Computed values

- W3Mo5N4 (space group Pmm2), neutral V_Mo (site 2 of 5), 24-atom supercell, referenced to the pure elements: r²SCAN-L (remark: doubtful: it includes the strain energy of another functional's geometry) formation energy 1.00 eV
- (11-20)-oriented Ba6Pd2Zn surface (space group P-31m), 11.8 Å thick film: r2SCAN surface energy 0.47 J/m²
- Rb4Al5In (space group Imm2): HSE06 calculated band gap 0.35 eV
- Cu2HgSiS2Se2 (space group Fmm2), In substituting for Si, 1 in 4: r2SCAN lattice constant a 7.934 Å, lattice constant b 7.971 Å, lattice constant c 10.81 Å, mean distance from the doped site to its 4 nearest neighbours 2.514 Å, change in volume per atom 2.536 %
- (001)-oriented In2S2Se surface (space group C2/c), 14.9 Å thick film: PBEsol calculated band gap 0.79 eV
- (110)-oriented MnGa2O4 surface (space group C2/m), 14.3 Å thick film: PBEsol (remark: not the ground state) net magnetic moment 0.71 μB per atom
- (11-20)-oriented SrCaCu2P2 surface (space group P-3m1), 8.0 Å thick film: r²SCAN+rVV10 ionization potential 3.49 eV
- Ca3PBr2Cl (space group P4/mmm): r2SCAN volume 28.1 Å³ per atom
- (010)-oriented Cd4ZnS4Se surface (space group Imm2), 4.1 Å thick film: HSE03+SOC calculated band gap 2.74 eV
- Y4FeZn3 (space group P4/mmm), Mg_Zn (14-fold site), substitution level 1/12: HSE06 (remark: doubtful: the cell isn't fully relaxed) substitution energy 0.37 eV
- SnGeTe2 (space group C2), neutral V_Ge (site 2 of 3), 36-atom supercell, referenced to the pure elements: PBEsol (remark: doubtful) formation energy 0.11 eV
- CoHfF6 (space group R-3): MN12-SX largest spin moment on one atom 2.817 μB